According to HSE06, H added to a threefold-coordinated Si atom (bonded to three C) near the 4H-SiC(1-100)–SiO2 interface (0.4 Å into the 4H-SiC from interface 2) (remark: one site in one model; the defect moves or rebonds away from this site; this method missed its lab check) has an A_iso(C-13) at the site of maximum spin density, q = +1 of 103.8 MHz.